Calculated properties

| crystal | case | theory | remark | transition-state energy relative to the separated reactants [eV] | reaction barrier from the adsorbed state [eV] |
|---|---|---|---|---|---|
| non-crystalline SiO2 with 4.1 surface OH groups per square nanometer | reaction O-H* + Hf(NMe2)4 → O-Hf(NMe2)3* + HNMe2 (Hf(NMe2)4 = tetrakis(dimethylamido)hafnium) at a full inhibitor layer of 2,2,6,6-tetramethyl-3,5-heptanedione (enol) (bound by Hthd + OH* → C11H19O2* + H2O; 1.4 per nm²), 1.45 nm² of surface per supercell | HSE06-D3(BJ)//r²SCAN+rVV10 | not checked against measurements; from a constrained structure, not a true saddle; one patch of a glass that a learned potential made; the reference layer relaxed to a lower form; the slab has a lower form | 0.37 | 1.27 |